Simulation summary

AuNpO5 (C2/m)
functional: r²SCAN shifted to the HSE06 gap+SOC
refractive index at long wavelengths: 2.66
electronic permittivity: 7.09
refractive index at 589 nm: 3.23
birefringence at long wavelengths: 0.710
birefringence at 589 nm: 1.271
onset of direct absorption at 1 per μm: 2.01 eV

CuInZrTe3 (P21/m)
functional: r²SCAN+rVV10 shifted to the HSE06 gap
refractive index at long wavelengths: 4.24
electronic permittivity: 18.0
refractive index at 589 nm: 4.40
birefringence at long wavelengths: 0.628
birefringence at 589 nm: 0.368
onset of direct absorption at 1 per μm: 0.48 eV

Tl2TcI4Br2 (C2/m)
functional: r²SCAN+rVV10 shifted to the HSE06 gap
refractive index at long wavelengths: 2.57
electronic permittivity: 6.61
refractive index at 589 nm: 3.26
birefringence at long wavelengths: 0.135
birefringence at 589 nm: 0.454
onset of direct absorption at 1 per μm: 2.01 eV

Sr13Y6F43 (R3)
functional: r²SCAN shifted to the HSE06 gap
refractive index at long wavelengths: 1.62
electronic permittivity: 2.61
refractive index at 589 nm: 1.77
birefringence at long wavelengths: 0.077
birefringence at 589 nm: 0.228
onset of direct absorption at 1 per μm: 2.00 eV

C10H15ClN4O2S (P-1)
functional: r²SCAN+rVV10 shifted to the HSE06 gap
refractive index at long wavelengths: 1.87
electronic permittivity: 3.51
refractive index at 589 nm: 2.00
birefringence at long wavelengths: 0.527
birefringence at 589 nm: 0.701
Abbe number: 6.6

LaAgCu2F8 (I-4)
functional: r²SCAN shifted to the HSE06 gap
refractive index at long wavelengths: 1.61
electronic permittivity: 2.58
refractive index at 589 nm: 1.63
birefringence at long wavelengths: 0.069
birefringence at 589 nm: 0.081
Abbe number: 30

SrGe7P12 (R-3)
functional: r²SCAN shifted to the HSE06 gap
refractive index at long wavelengths: 3.39
electronic permittivity: 11.5
refractive index at 589 nm: 4.17
birefringence at long wavelengths: 0.178
birefringence at 589 nm: 0.398
onset of direct absorption at 1 per μm: 1.72 eV

SrO2 (Pnma)
functional: r²SCAN shifted to the HSE06 gap
refractive index at long wavelengths: 1.69
electronic permittivity: 2.86
refractive index at 589 nm: 1.71
birefringence at long wavelengths: 0.175
birefringence at 589 nm: 0.180
Abbe number: 54

Cs2CuAuBr2Cl4 (I4/mmm)
functional: r²SCAN+rVV10 shifted to the HSE06 gap
refractive index at long wavelengths: 3.11
electronic permittivity: 9.68
birefringence at long wavelengths: 1.512
birefringence at 589 nm: 1.073
onset of direct absorption at 1 per μm: 0.93 eV
computed onset above band gap: 0.06 eV

CsAg(NO3)2 (C2/m)
functional: r²SCAN shifted to the HSE06 gap
refractive index at long wavelengths: 1.66
electronic permittivity: 2.76
refractive index at 589 nm: 1.69
birefringence at long wavelengths: 0.141
birefringence at 589 nm: 0.154
Abbe number: 37

YB12H12 (C2/c)
functional: r²SCAN shifted to the HSE06 gap
refractive index at long wavelengths: 1.93
electronic permittivity: 3.72
refractive index at 589 nm: 2.05
birefringence at long wavelengths: 0.042
birefringence at 589 nm: 0.067
onset of direct absorption at 1 per μm: 1.70 eV

TlMnAlF6 (Imma)
functional: r²SCAN+U shifted to the HSE06 gap
refractive index at long wavelengths: 1.56
electronic permittivity: 2.43
refractive index at 589 nm: 1.58
birefringence at long wavelengths: 0.010
birefringence at 589 nm: 0.012
Abbe number: 48